| Crystal | Symmetry | Case | Functional | Remark | Result | lab value |
|---|---|---|---|---|---|---|
| TaSi | Pnma | - | SevenNet-0 (machine-learned potential) | - | volume 15.4 Å³/atom | - |
| SrYAu$_2$Ga$_2$ | P$\bar{3}$m1 | - | BEEF-vdW | - | density of states within about 0.2 eV of the Fermi level 0.533 states/eV per atom | - |
| SrPdCuZn | R3m | - | r²SCAN | - | density of states within about 0.2 eV of the Fermi level 0.396 states/eV per atom; mean Fermi velocity 6.983 10⁵ m/s; Drude plasma energy (mean over directions) 5.435 eV; Drude plasma energy (in the basal plane) 6.312 eV; resistivity times mean free path, ρλ (mean over directions) 13.70 10⁻¹⁶ Ω m²; resistivity times mean free path, ρλ (in the basal plane) 10.69 10⁻¹⁶ Ω m² | - |
| La$_3$Fe$_6$Si$_2$Ge | C2/m | - | HSE06 | doubtful | energy of mixing from LaFe2Si and LaFe2Ge in the R-3m structure -0.259 meV/atom | - |
| RbLiMgO$_2$ | C2/m | - | r²SCAN | - | volume 13.9 Å³/atom | - |
| CuAuSn | P4/nmm | - | PBEsol | - | density of states within about 0.2 eV of the Fermi level 0.370 states/eV per atom; Drude plasma energy (mean over directions) 7.436 eV; Drude plasma energy (in the basal plane) 7.405 eV; Drude plasma energy (along c) 7.497 eV; resistivity times mean free path, ρλ (mean over directions) 9.980 10⁻¹⁶ Ω m²; resistivity times mean free path, ρλ (in the basal plane) 9.926 10⁻¹⁶ Ω m² | - |
| BeTe | P42/mnm | at 4 GPa | HSE06 | - | theoretical band gap 2.39 eV | BeTe (F-43m) at ambient pressure: band gap = 2.8 eV |
| CsLi2P | R-3m | - | AM05 | - | hole mass (harmonic mean over directions) 0.456 m_e | - |
| MgLuCu$_2$ | Fm$\bar{3}$m | - | PBEsol | without LO-TO splitting | highest zone-center phonon 245 cm-1 | - |
| K$_2$LiSb | F$\bar{4}$3m | - | MVS | - | theoretical smallest direct gap 2.560 eV | - |
| GaAl$_2$N$_3$ | P6$_3$mc | ε$_{biax}$ = +1% in the (0001) plane | r²SCAN | - | volume 10.9 Å³/atom | - |
| Pt₈VNb | No. 65 | - | HSE06 | - | formation energy -0.42 eV/atom | - |
| ordered Ta$_{0.5}$Nb$_{0.5}$WC | Pm | - | OFR2 | doubtful: it includes the strain energy of another functional's geometry | formation energy -0.36 eV/atom | - |
| ordered ZnS$_{0.5}$Te$_{0.5}$ | P3m1 | +3% strain along the [11$\bar{2}$0] axis, no transverse cell relaxation | HSE06 | without LO-TO splitting | highest zone-center phonon 318 cm-1 | - |
| Ca$_2$BiSbO$_6$ | C2/m | - | Hartree-Fock+SOC | - | volume 14.0 Å³/atom | - |
| ordered ZnPbSe$_{0.5}$S$_{1.5}$ | Pm | - | SevenNet-0 (machine-learned potential) | - | formation energy -0.59 eV/atom | - |